DFT results

B3LYP-D4/C-PCM predicts that the third transition state in the aqueous cleavage of the Nb-O bond of NbO(OH)2-ONbO(OH)2 (a cluster model of Nb2O5) by H2O2 (keeping its O-O bond) (3 further explicit waters, etchant at 1 mol/L, a path on which the metal first binds the new group; at this point: H transfer) has a distance between the central Nb and the leaving O of 2.453 Å and an abs(ν_imag) of 534 cm^-1.